DFT results

Task: estimate the r²SCAN result for Sc2Mg5Zr intermetallic (Amm2, no. 38).
Answer: volume 22.6 Å³ per atom

Q: What does r²SCAN give for Ba3RhCu intermetallic (P2_1/m, no. 11)?
A: The colour CIELAB (L*) is 76, the colour CIELAB (a*) is -3, the colour CIELAB (b*) is 2 and the colour CIELAB (C*) is 4.